Simulation summary

Calculations on a Zn atom (bonded to 4 O; 3.97 Å from the defect) at an O vacancy holding one H (charge +1; as H on metal; the missing O was bonded to 2 In, 1 Ga and 1 Zn; nearest metals In at 2.0 Å, Zn at 2.1 Å, Ga at 2.2 Å, In at 2.8 Å and Zn at 3.2 Å) in am-InGaZnO$_{4}$ with HSE06 on r2SCAN geometries (remark: such values missed their lab check; a learned potential made the glass; the sign means little, as η is near 1) yield a nuclear quadrupole coupling constant C_Q of ⁶⁷Zn of -18.8 MHz.